Calculated properties

Ga2Cu2Er in P4/nmm, tetragonal by r2SCAN → ratio of the second-greatest to the greatest of the three principal plasma energies 1, share of sunlight that a flat surface absorbs 33 %, transmittance of daylight through a film 10 nm thick 41 %, plasmonic quality −ε1/ε2 at 633 nm 1.08, reflectance at 633 nm 69 %, contrast of the reflectance between polarisations at 633 nm 4 points
SrInBi in P4/nmm by r2SCAN → ratio of the second-greatest to the greatest of the three principal plasma energies 0.97, share of sunlight that a flat surface absorbs 46 %, transmittance of daylight through a film 10 nm thick 17 %, plasmonic quality −ε1/ε2 at 633 nm 0.00, reflectance at 633 nm 53 %, contrast of the reflectance between polarisations at 633 nm 4 points
Nb3As in P4_2/n, tetragonal by r2SCAN → ratio of the second-greatest to the greatest of the three principal plasma energies 0.99, share of sunlight that a flat surface absorbs 39 %, transmittance of daylight through a film 10 nm thick 17.8 %, plasmonic quality −ε1/ε2 at 555 nm 0.02, reflectance at 555 nm 57 %, contrast of the reflectance between polarisations at 555 nm 4 points
Sc4AsTe3 in Cmmm, orthorhombic by r2SCAN+rVV10 → ratio of the second-greatest to the greatest of the three principal plasma energies 0.91, share of sunlight that a flat surface absorbs 60 %, plasmonic quality −ε1/ε2 at 800 nm 0.00, reflectance at 800 nm 34 %, contrast of the reflectance between polarisations at 800 nm 6 points
WC-type ZrTe by r2SCAN+rVV10 (remark: only rough, in a semimetal) → ratio of the second-greatest to the greatest of the three principal plasma energies 0.79
NiYGe2 in Cmcm, orthorhombic by r2SCAN+rVV10 → ratio of the second-greatest to the greatest of the three principal plasma energies 0.99, share of sunlight that a flat surface absorbs 45 %, transmittance of daylight through a film 10 nm thick 28 %, plasmonic quality −ε1/ε2 at 633 nm 0.00, reflectance at 633 nm 49 %, contrast of the reflectance between polarisations at 633 nm 11 points
Sc5Hf5Ge6 in Amm2 by r2SCAN → ratio of the second-greatest to the greatest of the three principal plasma energies 0.88, share of sunlight that a flat surface absorbs 49 %, transmittance of daylight through a film 10 nm thick 21 %, plasmonic quality −ε1/ε2 at 633 nm 0.00, reflectance at 633 nm 48 %, contrast of the reflectance between polarisations at 633 nm 9 points
HgPm4S2 in R-3m, rhombohedral by r2SCAN+rVV10 → ratio of the second-greatest to the greatest of the three principal plasma energies 1, share of sunlight that a flat surface absorbs 47 %, transmittance of daylight through a film 10 nm thick 44 %, plasmonic quality −ε1/ε2 at 633 nm 0.33, reflectance at 633 nm 51 %, contrast of the reflectance between polarisations at 633 nm 2 points
Au2Mg3Tm in P-62m, hexagonal by r2SCAN → ratio of the second-greatest to the greatest of the three principal plasma energies 0.86, share of sunlight that a flat surface absorbs 29 %, transmittance of daylight through a film 10 nm thick 24 %, plasmonic quality −ε1/ε2 at 633 nm 0.72, reflectance at 633 nm 69 %, contrast of the reflectance between polarisations at 633 nm 1 points
Sb2S in P-3m1 by r2SCAN+D4 (remark: only rough, in a semimetal) → ratio of the second-greatest to the greatest of the three principal plasma energies 1
CaMgPd in Pnma by r2SCAN → ratio of the second-greatest to the greatest of the three principal plasma energies 0.94, share of sunlight that a flat surface absorbs 30 %, transmittance of daylight through a film 10 nm thick 40 %, plasmonic quality −ε1/ε2 at 633 nm 1.25, reflectance at 633 nm 74 %, contrast of the reflectance between polarisations at 633 nm 3 points
InGe2Te3 in Immm, orthorhombic by r2SCAN → ratio of the second-greatest to the greatest of the three principal plasma energies 0.78, share of sunlight that a flat surface absorbs 32 %, transmittance of daylight through a film 200 nm thick 0.00 %, plasmonic quality −ε1/ε2 at 555 nm 0.50, reflectance at 555 nm 71 %, contrast of the reflectance between polarisations at 555 nm 2 points